With DFT (r2SCAN), we obtain for W2Mn5AlB2 (space group P4/mbm, #127) a saturation magnetization of 0.75 T and a Fermi-level spin polarization of -7 %.